Formula  Symmetry  Method  Result
Nb₅VSb₂  P-4m2, #115  r²SCAN  electrons per atom (filled shells, Nb 4d) 4.4; band centre from the Fermi level (filled shells, Nb 4d) -1.94 eV; electrons per atom (filled shells, V 3d) 3.9; band centre from the Fermi level (filled shells, V 3d) -1.22 eV; electrons per atom (filled shells, Sb 5s) 1.3; band centre from the Fermi level (filled shells, Sb 5s) -10.63 eV
CaPtInSn  Amm2  r²SCAN  shear modulus 38.8 GPa; Young's modulus 99.5 GPa; Poisson ratio 0.28; density 8.59 g/cm³; hydrostatic bulk modulus 75.6 GPa; universal anisotropy index 0.84
Nb3MoRu2  Cmmm  r²SCAN  states at the Fermi level 0.61 per eV per atom
Y₂Mn₂GeSiC  Cm, #8  r²SCAN  states at the Fermi level per eV per atom of its element (Y 4d) 0.41; states at the Fermi level per eV per atom of its element (Mn 3d) 0.70; states at the Fermi level per eV per atom of its element (Ge 4s) 0.013; states at the Fermi level per eV per atom of its element (Ge 4p) 0.28; states at the Fermi level per eV per atom of its element (Si 3p) 0.25; states at the Fermi level per eV per atom of its element (C 2p) 0.10
MnPtAuZn  I-4m2, #119  r²SCAN  quadrupole coupling size (Zn) 0.676 MHz; highest NQR line (Zn) 0.203 MHz
Fe₃(O₂)₄(PO₄)₂  P-1, #2  r2SCAN+U+rVV10  bulk over shear modulus 2.07; longitudinal sound speed 3.49 km/s; transverse sound speed 1.89 km/s; mean sound speed 2.11 km/s; Debye temperature 263 K; minimum lattice thermal conductivity 0.71 W/(m K)
NbFe₄Ag  F-43m, #216  r²SCAN  unscreened plasma energy of free electrons 3.48 eV; lowest plasmon 12.92 eV; plasmonic quality −ε1/ε2 at 633 nm 0.02; sunlight absorbed by an opaque piece 39 %; daylight through a 10 nm film 19 %; mean interband ε2 from 800 to 2500 nm 51
CaNiSbO(PO₄)₂  Pnma, #62  r2SCAN+U  hole mass (along b) 0.50 m_e
RaPa₂N₄  Fd-3m, #227  r²SCAN  volume 19.2 Å³ per atom
FrInO₂  I-42d, #122  r2SCAN+SOC  valence spin splitting 8 meV; conduction spin splitting 0.00 meV
Mg₂Ni₂RuZn₅  P4/mbm, #127  r²SCAN  resistivity times mean free path along worst axis 30.3 ×10⁻¹⁶ Ω m²; spin polarisation of current 22 %
La₂Ni₄Ga₃Al  P-4m2, #115  r²SCAN  absorption of a small sphere in water (400 to 700 nm) 21 μm²/μm³; absorption of a small sphere in water (700 to 1350 nm) 5.7 μm²/μm³